DFT results

Q: What does DFT (r2SCAN) give for tetragonal Ir3Rh (100) (space group I4/mmm) (9.5 Å film)?
A: The electronic density of states near the Fermi level (within about 0.2 eV) is 1.088 states/eV per atom.

Q: What does BEEF-vdW give for the (001) surface of Ag4Al7 (space group C2/m) (13.1 Å film)?
A: The electronic density of states near the Fermi level (within about 0.2 eV) is 0.369 states/eV per atom.

Task: estimate the HSEsol result for triclinic CuClI (010) (space group P-1) (11.7 Å film) (remark: doubtful: the run may have ended in a false, metastable or unconverged electronic or spin state).
Answer: electronic density of states near the Fermi level (within about 0.2 eV) 0.604 states/eV per atom

Task: estimate the DFT (r2SCAN) result for tetragonal Ag2Al (110) (space group P4/nmm) (8.1 Å film) (remark: doubtful).
Answer: electronic density of states near the Fermi level (within about 0.2 eV) 0.331 states/eV per atom

Q: What does MS0 give for orthorhombic Ti5Nb (010) (space group Amm2) (9.8 Å film)?
A: The electronic density of states near the Fermi level (within about 0.2 eV) is 1.246 states/eV per atom.

Q: What does r²SCAN+D3(BJ) give for PtTe2 (space group C2/m)?
A: The electronic density of states near the Fermi level (within about 0.2 eV) is 0.244 states/eV per atom and the average Fermi velocity is 5.317 10⁵ m/s.

Q: What does DFT-PBEsol give for monoclinic Au3Ag2Zn2 (001) (space group C2/m) (6.3 Å film) (remark: doubtful)?
A: The electronic density of states near the Fermi level (within about 0.2 eV) is 0.375 states/eV per atom.

Q: What does hybrid DFT (HSE06) give for tetragonal SrRh2SiGe (110) (space group P4/nmm) (8.5 Å film)?
A: The electronic density of states near the Fermi level (within about 0.2 eV) is 0.350 states/eV per atom.

Q: What does DFT-PBEsol give for BaNi2Si (space group Pmmn)?
A: The electronic density of states near the Fermi level (within about 0.2 eV) is 0.471 states/eV per atom, the modulus of rigidity (Hill average) is 24.97 GPa, the E_VRH is 66.91 GPa, the Poisson's ratio ν_H in the Hill approximation is 0.340, the polycrystalline P-wave velocity is 4.104 km s⁻¹ and the polycrystalline transverse sound velocity is 2.021 km s⁻¹.

Q: What does rev-vdW-DF2 give for the (0001) surface of Mg3Zr4 (space group P63/m) (7.5 Å film)?
A: The electronic density of states near the Fermi level (within about 0.2 eV) is 1.109 states/eV per atom.

Q: What does DFT (LDA) give for orthorhombic Zr3Ti2N5 (space group Immm)?
A: The electronic density of states near the Fermi level (within about 0.2 eV) is 0.364 states/eV per atom.

Task: estimate the r²SCAN+SOC result for Ba5Ag (space group P4/mmm).
Answer: electronic density of states near the Fermi level (within about 0.2 eV) 1.295 states/eV per atom

Q: What does MGGAC give for bct tin (001) (space group I4/mmm) (6.7 Å film) (remark: doubtful)?
A: The electronic density of states near the Fermi level (within about 0.2 eV) is 0.381 states/eV per atom.

Task: estimate the TASK result for orthorhombic Fe2NiB (100) (space group Pnma) (7.9 Å film).
Answer: electronic density of states near the Fermi level (within about 0.2 eV) 0.632 states/eV per atom, spin polarisation in the vicinity of the Fermi level -46.11 % and largest local magnetic moment (spin contribution) 3.175 μ_B

Q: What does DFT (r2SCAN) give for the (11-20) surface of Sc2NS (space group P63/mmc) (6.6 Å film)?
A: The electronic density of states near the Fermi level (within about 0.2 eV) is 0.528 states/eV per atom.

Task: estimate the HSE03 result for tetragonal LaCoSb2 (101) (space group P4/nmm) (11.9 Å film).
Answer: electronic density of states near the Fermi level (within about 0.2 eV) 0.298 states/eV per atom, spin polarisation in the vicinity of the Fermi level -12.12 % and largest local magnetic moment (spin contribution) 1.919 μ_B

Q: What does DFT (LDA) give for cubic CaLaZnIn (110) (space group F-43m) (5.3 Å film)?
A: The electronic density of states near the Fermi level (within about 0.2 eV) is 0.805 states/eV per atom.

Task: estimate the DFT (r2SCAN) result for rhombohedral YAu4Zn3 (10-10) (space group R-3m) (3.8 Å film) (remark: doubtful).
Answer: electronic density of states near the Fermi level (within about 0.2 eV) 0.421 states/eV per atom

Task: estimate the hybrid DFT (HSE06) result for the (10-10) surface of Co5Ni (space group P-62m) (14.8 Å film) (remark: doubtful: the run may have ended in a false, metastable or unconverged electronic or spin state).
Answer: electronic density of states near the Fermi level (within about 0.2 eV) 0.222 states/eV per atom, spin polarisation in the vicinity of the Fermi level -7.68 % and largest local magnetic moment (spin contribution) 2.202 μ_B

Task: estimate the hybrid DFT (HSE06) result for rhombohedral FePt2Au (11-20) (space group R-3m) (8.3 Å film).
Answer: electronic density of states near the Fermi level (within about 0.2 eV) 0.271 states/eV per atom, spin polarisation in the vicinity of the Fermi level -27.63 % and largest local magnetic moment (spin contribution) 3.470 μ_B

Q: What does DFT-PBEsol give for orthorhombic Ta2Al3 (100) (space group Fdd2) (6.8 Å film)?
A: The electronic density of states near the Fermi level (within about 0.2 eV) is 0.526 states/eV per atom.

Task: estimate the hybrid DFT (HSE06) result for the (110) surface of ZrTi2V2N5 (space group I4/mmm) (4.2 Å film).
Answer: electronic density of states near the Fermi level (within about 0.2 eV) 0.329 states/eV per atom

Q: What does DFT-PBEsol give for monoclinic Pt2NiCuAl6 (010) (space group Cm) (6.2 Å film) (remark: doubtful)?
A: The electronic density of states near the Fermi level (within about 0.2 eV) is 0.409 states/eV per atom.

Q: What does DFT-PBEsol give for rhombohedral Mg2YPd4Al (11-20) (space group R-3m) (4.5 Å film)?
A: The electronic density of states near the Fermi level (within about 0.2 eV) is 0.586 states/eV per atom.

Q: What does DFT (r2SCAN) give for tetragonal Ti5Ru4Rh (110) (space group P4/mmm) (4.3 Å film)?
A: The electronic density of states near the Fermi level (within about 0.2 eV) is 0.636 states/eV per atom.

Task: estimate the rev-vdW-DF2 result for a (010) film of ScPdAu4 (about 9 Å thick (on the ordered crystal's own axes), with Ag for the outermost Au).
Answer: electronic density of states near the Fermi level (within about 0.2 eV) 0.513 states/eV per atom

Task: estimate the HSE12 result for a (110) slab of Mg4ZnGa (about 12 Å thick, with Si for the outermost Ga) (remark: doubtful).
Answer: electronic density of states near the Fermi level (within about 0.2 eV) 0.244 states/eV per atom

Q: What does WC give for tetragonal Ti2TaMn3 (110) (space group P4/mmm) (6.3 Å film) (remark: doubtful)?
A: The electronic density of states near the Fermi level (within about 0.2 eV) is 1.091 states/eV per atom, the spin polarisation in the vicinity of the Fermi level is -43.61 % and the largest local magnetic moment (spin contribution) is 2.393 μ_B.

Task: estimate the r²SCAN+SOC result for orthorhombic Pd3Se (100) (space group Cmcm) (7.7 Å film).
Answer: electronic density of states near the Fermi level (within about 0.2 eV) 0.523 states/eV per atom

Task: estimate the DFT (LDA) result for the (0001) surface of hcp Hf (space group P63/mmc) (15.0 Å film).
Answer: electronic density of states near the Fermi level (within about 0.2 eV) 1.051 states/eV per atom

Q: What does r²SCAN+D3(BJ)-ATM+SOC give for tetragonal Sr4Ag (space group I4/m)?
A: The electronic density of states near the Fermi level (within about 0.2 eV) is 1.161 states/eV per atom.

Q: What does DFT (r2SCAN) give for hexagonal CaAg2In (10-10) (space group P63/mmc) (4.1 Å film) (remark: doubtful)?
A: The electronic density of states near the Fermi level (within about 0.2 eV) is 0.423 states/eV per atom.